At the PBEsol level, Al₃HfNi₁₂ [P4/mmm] shows a lattice constant a of 3.579 angstrom and a unit-cell parameter c of 14.10 angstrom.

According to HSE06, Cu incorporated on the Ca sublattice in α-CaF₂ (1 in 8) has a lattice constant a of 5.450 angstrom, an average of the 8 shortest interatomic distances from the doping site of 2.298 angstrom and a relative change in mean atomic volume of -1.184 %.